SrCa2Pd2 (space group C2/c) was studied in r²SCAN, where its plasma frequency equals 2.78 eV, its rms Fermi velocity equals 4.21 ×10⁵ m/s, its resistivity times mean free path equals 28.4 ×10⁻¹⁶ Ω m², its lowest plasma frequency equals 2.33 eV, its highest plasma frequency equals 3.07 eV and its resistivity times mean free path along best axis equals 23.6 ×10⁻¹⁶ Ω m².